Computed values

Within r2SCAN, Rb3Na2Y5O10 [P-1, no. 2] is found to have a magnetic moment per atom of 0.00 μB per atom.
CdZnCl4 [P2/c, no. 13] was studied in HSE06+D3, where its calculated minimum direct energy gap equals 5.28 eV and its ρ equals 3.93 g cm⁻³.